extra H atom at an interstitial site near the amorphous Hf₀.₅Zr₀.₅O₂/amorphous SiO₂ interface, depth of 4.5 Å in amorphous Hf₀.₅Zr₀.₅O₂ from interface 1, 1 O neighbor(s) in charge state +2, 1 Hf and 1 Zr neighbor(s) in charge state -2 by TASK (remark: one site in one model; shallow levels aren't counted; its depth differs with its charge) => stable charge with the Fermi level at the VBM of amorphous Hf0.5Zr0.5O2 1 e, stable charge with the Fermi level at the CBM of amorphous Hf0.5Zr0.5O2 -2 e